DFT-PBEsol gives In5GaP3Sb3 (P3m1) (+2.4% uniaxial strain along [0001]) an energy difference ΔE with respect to the unstrained lattice of 4.546 meV/atom and a σ_uniaxial (tensile > 0) of 2.130 GPa. DFT-r2SCAN gives MgHg₇S₄Se₄ (P3m1) (+2.4% (112̄0) biaxial strain, out-of-plane dimension fixed) an energy difference ΔE with respect to the unstrained lattice of 10.83 meV/atom and a mean in-plane stress (negative in compression) of 2.557 GPa. DFT (LDA) predicts that hexagonal Ge₂Bi₂Te₅ (P3̄m1) ((0001)-plane biaxial strain: -1.6%) has an energy difference ΔE with respect to the unstrained lattice of 4.077 meV/atom and a mean in-plane stress (negative in compression) of -1.409 GPa. r²SCAN+rVV10 predicts that FrAgSnCl2F4 (C2) (+1.6% biaxial strain in the (001) plane) has an energy difference ΔE with respect to the unstrained lattice of 1.226 meV/atom and a mean in-plane stress (negative in compression) of 0.484 GPa. SevenNet-0 (machine-learned potential) predicts that Al₂Ga₃N₃As₂ (C2) ((001)-plane biaxial strain: +3%) has an energy difference ΔE with respect to the unstrained lattice of 8.633 meV/atom and a mean in-plane stress (negative in compression) of 2.981 GPa. PET-OMAD-S+D3(BJ) (machine-learned potential) gives Nb3TeI7 (P3m1) (+0.8% uniaxial strain along [11-20]) an energy difference ΔE with respect to the unstrained lattice of 0.473 meV/atom and a σ_uniaxial (tensile > 0) of 0.661 GPa. MACE-MPA-0 (machine-learned potential) gives NbPt₃ (Pm3̄m) (uniaxial strain ε = +1.5% along [001]) an energy difference ΔE with respect to the unstrained lattice of 2.003 meV/atom and a σ_uniaxial (tensile > 0) of 2.660 GPa. DFT-PBEsol predicts that chalcopyrite CuInSe₂ (+3.6% [001]/[100] shear strain) has an energy difference ΔE with respect to the unstrained lattice of 3.076 meV/atom and a shear stress σs of 1.147 GPa.